DFT results

gas-phase dissociation BMeBr2 → BBr2 + CH3 / PBE0-D3(BJ)//ωB97X-D3(BJ) (remark: not checked against measurements) / bond cleavage energy at 0 K: 4.36 eV
gas-phase reaction POCl3 + HF → POFCl2 + HCl / transition-state theory on ωB97M-V//PBE0-D3(BJ) (remark: not checked against measurements; the barrier from the reactants' complex may be much higher) / log10 of the pseudo-first-order rate constant in s⁻¹ at 100 Pa of co-reactant and 200 °C: -18.2 / log10 of the pseudo-first-order rate constant in s⁻¹ at 100 Pa of co-reactant and 300 °C: -14.4 / log10 of the pseudo-first-order rate constant in s⁻¹ at 100 Pa of co-reactant and 400 °C: -11.8